Computed values

With r2SCAN with a full core hole, we obtain for the O atom (of those within 4 Å) whose 1s level changes most at an O vacancy (charge 0) in amorphous indium gallium oxide with an atomic In:Ga ratio of 1:5 (remark: such values missed their lab check; a learned potential made the glass; some sites include a lasting rearrangement of the glass) a shift of the onset of the O K-edge absorption (relative to the same atom without the defect, mean over the 4 sites where it's bonded to 2 Ga) of -1.07 eV, a shift of the onset of the O K-edge absorption (relative to the same atom without the defect, mean over the 15 sites where it's bonded to 3 Ga) of -0.25 eV, a shift of the onset of the O K-edge absorption (relative to the same atom without the defect, mean over the 11 sites where it's bonded to 1 In and 2 Ga) of -0.31 eV, a shift of the centroid of the O K-edge absorption (relative to the same atom without the defect, mean over 32 sites) of -0.02 eV, a shift of the centroid of the O K-edge absorption (relative to the same atom without the defect, lowest of 32 sites) of -0.65 eV and a shift of the centroid of the O K-edge absorption (relative to the same atom without the defect, highest of 32 sites) of 0.44 eV.
Calculations on an extra In atom in amorphous W39Si23N38 (relaxed from the largest voids, mean over sites) with DFT-r2SCAN (remark: not checked against measurements; a learned potential made the glass) yield a solution energy (against bulk In) of 0.76 eV.
With LAK ΔSCF on r2SCAN geometries, we obtain for a Ga atom (with a share of the trapped electrons; neighbours O at 1.86, 1.90 and 1.93 Å; nearest metal In at 2.69 Å; 4.2 Å from the defect) at an O vacancy holding one H (charge -1; as H on metal; the missing O was bonded to 1 In, 1 Ga and 2 Zn; nearest metals Zn at 1.8 Å, Zn at 1.9 Å, Ga at 2.1 Å, In at 2.4 Å and In at 3.4 Å) in amorphous In-Ga-Zn oxide (In:Ga:Zn = 2:3:1) (remark: not checked against measurements; a learned potential made the glass; metals trap two of the electrons, and in HSE06 such forms are almost never as stable as charge +1; without the cell's charged background, about 0.2 eV higher per unit of positive charge) a core-level Ga 2p binding-energy shift (relative to its element's mean in the defect-free film) of -0.63 eV.
Calculations on a free-standing 1.04 nm diameter [110] nanowire of W (space group Im-3m, No. 229) (24 atoms/cell, 300 K, I ∥ wire axis) with DFT-r2SCAN (remark: not checked against measurements; magnetic here, unlike the bulk, perhaps spuriously; another spin state competes; another spin state is nearly tied, and may conduct very differently) yield a ballistic conductance of 5.85 G₀, a ballistic conductance per cross-sectional area of 0.530 ×10¹⁵ S/m², a ratio to the bulk's ballistic conductance per area of 0.670, a ratio to the bulk's conductivity (at the same constant relaxation time) of 0.270 and a share of the ballistic conductance in the majority spin channel of 42 %.